| Compound | Symmetry | System | Method | Remark | Result |
|---|---|---|---|---|---|
| BaAg2IrF8 | No. 10 | neutral interstitial lithium atom (Li_{i}), 36-atom cell | DFT (r2SCAN) | doubtful: the average over energy may be far from the value at the Fermi level itself, and can even change the other way | average DOS within approximately ±0.4 eV of the Fermi level 0.235 states/eV per atom |
| Mg4Nb4FeRu3Ni4 | No. 215 | - | BEEF-vdW | - | average DOS within approximately ±0.4 eV of the Fermi level 0.818 states/eV per atom; mixing enthalpy with respect to F-43m MgNbRuNi and F-43m MgNbFeNi 2.115 meV/atom |
| Sc3PdGa5 | No. 189 | lead atom occupying a gallium lattice site (PbGa) (12-fold site), 6.67% Pb | DFT (r2SCAN) | - | average DOS within approximately ±0.4 eV of the Fermi level 0.308 states/eV per atom |
| Zr5Si4 | No. 193 | germanium atom occupying a silicon lattice site (GeSi) (13-fold site), 1 in 16 | r²SCAN+SOC | - | average DOS within approximately ±0.4 eV of the Fermi level 0.480 states/eV per atom |
| CaPtPdGe2 | No. 119 | - | DFT (r2SCAN) | - | average DOS within approximately ±0.4 eV of the Fermi level 0.482 states/eV per atom |
| Zr2Ni4GaSb | No. 164 | - | DFT (PBEsol) | - | average DOS within approximately ±0.4 eV of the Fermi level 0.559 states/eV per atom |
| LaCuO3 | No. 167 | - | DFT (PBEsol) | - | average DOS within approximately ±0.4 eV of the Fermi level 0.260 states/eV per atom |
| Ni3Al8 | No. 12 | neutral nickel vacancy defect (VNi) (next to 11 Al and 1 Ni), 33-atom cell | MVS | - | average DOS within approximately ±0.4 eV of the Fermi level 0.446 states/eV per atom |
| CaCu2Si | No. 194 | zinc atom occupying a copper lattice site (ZnCu), 1 in 16 | HSE12s | doubtful | average DOS within approximately ±0.4 eV of the Fermi level 0.241 states/eV per atom |
| Ir4AlIn2Sn3 | No. 10 | - | r²SCAN+rVV10 | - | average DOS within approximately ±0.4 eV of the Fermi level 0.314 states/eV per atom; mixing enthalpy with respect to P2/m Ir4In3Sn3 and P2/m Ir4Al3Sn3 -19.34 meV/atom |
| SrAu2ZnSn | I-4m2 | - | DFT (r2SCAN) | - | average DOS within approximately ±0.4 eV of the Fermi level 0.418 states/eV per atom |
| Rh3Zn | No. 139 | neutral zinc antisite on the rhodium site (ZnRh) (site 1 of 2), 32-atom cell | HSE12s | - | average DOS within approximately ±0.4 eV of the Fermi level 0.584 states/eV per atom |
| Nb2Mo2CN3 | P2/m | - | DFT-LDA | - | average DOS within approximately ±0.4 eV of the Fermi level 0.288 states/eV per atom |
| inverse Heusler Fe2NiGa | - | neutral iron antisite on the gallium site (FeGa), 32-atom cell | OFR2 | - | average DOS within approximately ±0.4 eV of the Fermi level 0.561 states/eV per atom; spin polarization P close to the Fermi level -20.62 %; net magnetic moment of the simulation cell (spin only) 43.65 Bohr magnetons; largest single-site spin moment (m_max) 2.760 Bohr magnetons |
| Sc4InN3 | P63/mmc | - | DFT (r2SCAN) | - | average DOS within approximately ±0.4 eV of the Fermi level 0.247 states/eV per atom |
| Hf2TaS4Se2 | No. 164 | phosphorus atom occupying a sulfur lattice site (PS) (site 2 of 2), 1 in 16 | rVV10 | - | average DOS within approximately ±0.4 eV of the Fermi level 0.285 states/eV per atom |
| Sc2NbSi2 | No. 127 | hafnium atom occupying a niobium lattice site (HfNb), 1 in 6 | DFT (PBEsol) | - | average DOS within approximately ±0.4 eV of the Fermi level 0.800 states/eV per atom |
| BaIrGa6 | No. 123 | neutral gallium antisite on the iridium site (GaIr), 32-atom cell | DFT (PBEsol) | - | average DOS within approximately ±0.4 eV of the Fermi level 0.338 states/eV per atom |
| ZrFeNi4 | No. 216 | - | AM05 | - | average DOS within approximately ±0.4 eV of the Fermi level 1.179 states/eV per atom; spin polarization P close to the Fermi level -58.65 %; largest single-site spin moment (m_max) 2.806 Bohr magnetons |
| Ti3Cu | No. 123 | neutral copper antisite on the titanium site (CuTi) (next to 4 Cu and 8 Ti), 32-atom cell | DFT (PBEsol) | doubtful: the average over energy may be far from the value at the Fermi level itself, and can even change the other way | average DOS within approximately ±0.4 eV of the Fermi level 1.030 states/eV per atom |
| Mn6GeGa | No. 38 | - | DFT-LDA | - | average DOS within approximately ±0.4 eV of the Fermi level 1.357 states/eV per atom; spin polarization P close to the Fermi level 32.74 %; largest single-site spin moment (m_max) 1.501 Bohr magnetons |
| Zr6C5 | No. 12 | - | DFT-LDA | - | average DOS within approximately ±0.4 eV of the Fermi level 0.297 states/eV per atom |
| Mo2RhAl | P4/mmm | - | DFT (PBEsol) | - | average DOS within approximately ±0.4 eV of the Fermi level 0.751 states/eV per atom |
| delta-Cr | - | magnesium at a substitutional site (MgCr) (12-fold site), 3.12% Mg | hybrid DFT (HSE06) | - | average DOS within approximately ±0.4 eV of the Fermi level 0.519 states/eV per atom |